Computed values

Formula; System; Method; Remark; ΔE_rxn (separated reactants → adsorbed products) [eV]; ΔEr for non-interacting reactants going to non-interacting products [eV]
amorphous HfO2 with 6.7 OH per nm²; "reaction [C4H9S]* + HfCp2Me2 → Me* + [C4H9S]Hf(C5H5)2Me (HfCp2Me2 = bis(cyclopentadienyl)dimethylhafnium) at a full inhibitor layer of butanethiol (bound by BuSH + OH* → C4H9S* + H2O; 3.3 per nm²), less one molecule per cell,, 1.19 nm² cell"; ωB97M-V//r2SCAN+rVV10; "not checked against measurements; one patch of a glass that a learned potential made"; 0.07; 1.58